Simulation summary

| crystal | space group | case | method | remark | result |
|---|---|---|---|---|---|
| vanadium cadmium iodide VCdI₄ | C2/m | - | HSE06+D3 | - | average interlayer spacing 6.969 Å |
| palladium tantalum telluride PdTa₂Te₆ | C2/m | 2D sheet, 2 layers | rVV10 | - | electronic density of states near the Fermi level (within about 0.2 eV) 0.288 states/eV per atom |
| MoO₂Cl₂ | - | hydrogen-on-oxygen substitution (H_O) (site 2 of 2) in a sheet, 1 in 8 | HSEsol | - | computed largest spacing between adjacent energy levels near the Fermi level 1.576 eV; computed energy of the lowest unoccupied state relative to the highest occupied state 1.576 eV; total spin moment per cell 1 Bohr magnetons |
| Y₄Co₂Pd intermetallic | C2/m | - | r²SCAN | - | mean atomic volume 22 Å³/atom |
| BaAl2S4 | P4/nbm | (100) surface, 3.8 Å film | HSE06 | - | avg. NN distance rNN 2.394 Å; distance between the top and bottom atomic planes of the slab 2.206 Å; shortest interatomic distance 2.262 Å |
| MnFeCo₂Ni₄ intermetallic | P4/mmm | silver-on-cobalt substitution (Ag_Co) (next to 4 Mn and 8 Ni), 1 in 8 | PBEsol | - | ΔE_sub 0.9 eV |
| KRhSe2 | C2/m | - | PBEsol | - | mean atomic volume 23 Å³/atom |
| Nb2V3Al | R-3m | - | mBEEF | - | E_f -0.1 eV/atom |
| full-Heusler ScAu₂Al | - | lead-on-aluminum substitution (Pb_Al), 1 in 8 | PBEsol | - | electronic density of states near the Fermi level (within about 0.4 eV) 0.388 states/eV per atom |
| Sc3Ru2Al | P4/mmm | (110) surface, 4.6 Å film | PBEsol | - | work function 4.0 eV |
| Hf₂FeIn intermetallic | P4/mmm | (110) slab, 6.4 Å film | HISS | - | computed VBM–CBM gap 0.0 eV |
| gallium aluminum oxide Ga₂Al₃O₈ | C2/m | - | r2SCAN+rVV10 | - | E_f -2.7 eV/atom |
| In₅AlPSb₅ | P1 | neutral phosphorus antisite on the antimony site (P_Sb) (site 2 of 5), 36-atom cell, from the pure elements | r2SCAN+D3(BJ) | - | energy of formation -0.1 eV |
| Zr₃RuFe₂ intermetallic | P4/mmm | neutral zirconium-site vacancy (V_Zr) (8-fold site), 24-atom cell | PBEsol | - | average outward movement of the atoms coordinating the defect site 0.076 Å; max. displacement of host atoms 0.262 Å |
| RuPt | P4/mmm | (110) surface, 11.4 Å film | PBEsol | - | computed VBM–CBM gap 0.0 eV |
| Sn2Ge3Te5 | Cm | (010) surface, 6.4 Å film | r²SCAN | doubtful: it includes the strain energy of another functional's geometry | surface formation energy 0.3 J/m² |
| Ta₅Mo₂ intermetallic | - | (001) slab, about 14 Å thick ({310} on the underlying cubic axes) | HSE06 | - | electronic density of states near the Fermi level (within about 0.2 eV) 0.637 states/eV per atom |
| Ca2Pt2Ga | P-1 | Al substituting for Ga, 1 in 6 | HSE06 | - | ΔE_sub -0.2 eV |
| lanthanum gold sulfide LaAuS₂ | Pmma | (001) slab, 17.3 Å film | PBEsol | - | VBM depth below vacuum 4.3 eV |
| La6AlBi | P4/mmm | Ga substituting for Al, 1 in 4 | r²SCAN | - | cell parameter a 5.025 Å; c-axis lattice parameter 10.06 Å; avg. dopant–NN distance (12 neighbors) 3.501 Å; atomic volume change ΔΩ/Ω0 -0.395 % |
| palladium copper selenide Pd₅CuSe₈ | I4̄m2 | neutral selenium-site vacancy (V_Se) (next to 4 Pd), 28-atom cell | PBEsol | - | electronic density of states near the Fermi level (within about 0.4 eV) 0.501 states/eV per atom |
| RuCoAl intermetallic | Cmcm | - | PBEsol | - | mean atomic volume 13 Å³/atom |
| Zr₃S₂Se₄ | C2/m | 2D sheet, 3 layers | LDA | - | electron affinity (EA) 5.5 eV |
| CuC₂N₃ | Cmcm | germanium-on-nitrogen substitution (Ge_N) (next to 1 C), 1 in 24 | rev-vdW-DF2 | - | total spin moment per cell 1.001 Bohr magnetons; largest local spin magnetic moment μ_spin 0.165 Bohr magnetons |